Simulation summary

compound & symmetry & system & functional & remark & result \\
\hline
tetragonal strontium titanium oxide & I4/mcm & vanadium-on-titanium substitution, charge 0, spin 1/2, about C1 symmetry, nucleus: Ti with 6 O at 1.87 to 2.05 Å, 3.87 Å from the atom with the most spin, mean of 2 alike & PBEsol on HSE06 geometries & not checked against measurements; some of the distortion may be the host's own & C_Q(⁴⁷Ti) 3.86 MHz \\
gaseous In(iPr)3 & - & name: triisopropylindium & G0W0@ωB97X-D3(BJ)//ωB97X-D3(BJ) & not checked against measurements & electron binding energy of occupied level 2, numbered downward from the highest with degenerate levels taken together 11.3 eV; electron binding energy of occupied level 3, numbered downward from the highest with degenerate levels taken together 11.9 eV; electron binding energy of occupied level 4, numbered downward from the highest with degenerate levels taken together 13.5 eV; electron binding energy of occupied level 5, numbered downward from the highest with degenerate levels taken together 13.8 eV; electron binding energy of occupied level 6, numbered downward from the highest with degenerate levels taken together 14.6 eV; electron binding energy of occupied level 7, numbered downward from the highest with degenerate levels taken together 15.1 eV \\
AlN(0001) surface precovered with 3/4 ML NH2 and 1/4 ML NH3 atop Al, with 8.0 HCl per nm² then adsorbed & - & removal of one surface atom as NH3(g), 1.00 nm² supercell & r2SCAN+rVV10 & not checked against measurements; an upper bound; the polar slab has an unscreened field & E_rem, lowest value among the sites found, any ligands sourced from the surface 1.62 eV \\
amorphous In-Zn oxide (In:Zn = 2:1) & - & Zn atom (bonded to 4 O; 2.25 Å from the defect) at an O vacancy (charge +2; the missing O was bonded to 2 In and 2 Zn; nearest metals Zn at 2.0 Å, In at 2.2 Å, Zn at 2.3 Å, In at 2.4 Å and In at 3.6 Å) & r²SCAN & not checked against measurements; a learned potential made the glass; includes a lasting rearrangement of the glass; without the cell's charged background, about 0.2 eV higher per unit of positive charge; with the core hole its sign may differ & initial-state Zn 1s core-level shift (CLS) from the mean Zn binding energy in the defect-free film 0.25 eV; initial-state Zn 1s core-level binding energy shift relative to the same atom in the defect-free structure 0.23 eV \\
gaseous SiCl3(Me-amd) & - & name: trichloro(N,N'-dimethylacetamidinato)silane & G0W0@ωB97X-D3(BJ)//ωB97X-D3(BJ) & - & electron binding energy of occupied level 13, numbered downward from the highest with degenerate levels taken together 15.3 eV; electron binding energy of occupied level 14, numbered downward from the highest with degenerate levels taken together 15.5 eV; electron binding energy of occupied level 15, numbered downward from the highest with degenerate levels taken together 16.2 eV; electron binding energy of occupied level 16, numbered downward from the highest with degenerate levels taken together 16.7 eV; electron binding energy of occupied level 17, numbered downward from the highest with degenerate levels taken together 17.5 eV; electron binding energy of occupied level 18, numbered downward from the highest with degenerate levels taken together 17.7 eV \\
amorphous In-Ga-Zn oxide (In:Ga:Zn = 2:3:1) & - & In atom (bonded to 6 O; 2.51 Å from the defect) at an O vacancy (charge 0; the missing O was bonded to 3 In; nearest metals In at 1.8 Å, In at 2.0 Å, In at 2.5 Å, Zn at 3.4 Å and Ga at 3.5 Å) & r²SCAN & not checked against measurements; a learned potential made the glass; with the core hole its sign may differ & initial-state In 1s core-level shift (CLS) from the mean In binding energy in the defect-free film 0.55 eV; initial-state In 1s core-level binding energy shift relative to the same atom in the defect-free structure 0.52 eV \\
clean Ta(110) & - & ordered monolayer of C6H6O (R-OH → RO* + ½ H2, R = phenyl), 4.35 molecules/nm², 2 per cell & BEEF-vdW on rev-vdW-DF2 geometries & not checked against measurements; a ring has leant over, and binds through its carbons & ΔE_rxn per molecule (vs uncoated surface + gas, negative if favourable) -1.94 eV \\
substrate-free TiO2 film (tetragonal rutile, P42/mnm) with (110) orientation and 6 layers of cations & - & 2×1 cell, bare, 2 Sc_Ti + 1 V_O per 38 Å² cell, dopants in the second cation layer & one-shot HSE06 on r2SCAN+rVV10 orbitals and geometries & not checked against measurements & solution energy (taking up bixbyite Sc2O3 and giving off rutile TiO2) 0.795 eV per Sc \\
initially bare hexagonal La2O3(0001), after adsorbing 0.8 HF per nm² & - & reaction HF(g) → HF(surface, split or whole), 1.20 nm² cell & HSE06//r2SCAN+rVV10 & not checked against measurements; a rebuilt layer, which a real surface needn't reach & average ΔE of reaction over the coverage range from zero to the present coverage -1.58 eV \\
β-Si3N4(0001) surface with 6.0 NH2 and 6.0 NH groups per nm² & - & C atom (in a molecule with no bond to the surface; bonded to N and 3 C; one of 2 alike) of intact adsorbed SiH2(NHtBu)2, adsorbed at an areal density of 0.67/nm² & HSE06 ΔSCF on r2SCAN+rVV10 geometries & its lab check passed, but had no case like this & C 1s core-level binding energy (CLBE, from the surface's pre-adsorption vacuum level, aligned to one measured peak) 290.38 eV \\
the reaction SiH4* → SiH3* + H* on Si-terminated MnP-type RhSi(011) (axes b < a < c) precovered with 8.8 Cl per nm² & - & 1.58 nm² cell & r2SCAN+rVV10//rev-vdW-DF2 & not checked against measurements & energy of reaction with all species adsorbed separately -1.26 eV \\
wurtzite AlN with Be on 8.33% of the cation sites and Si on 8.33% of the cation sites & - & stress-free, one quasi-random Al40Be4Si4N48 cell, lowest unconstrained path found for polarization reversal in 48 formula units & r2SCAN+rVV10 & - & V/N_cation at the transition state 20.50 Å^3; c/a at the transition state 1.623; calculated band gap E_g (at the transition state) 4.19 eV \\